{"compound": "low-density a-InGaZnO₄ model with ρ = 4.75 g·cm⁻³", "system": "Zn atom (bonded to 4 O at 1.89 to 1.96 Å), quenched sample no. 5, free of defects", "method": "r2SCAN with semicore states", "remark": "such values missed their lab check; a learned potential made the glass", "quadrupole coupling C_Q of ⁶⁷Zn [MHz]": 9.6}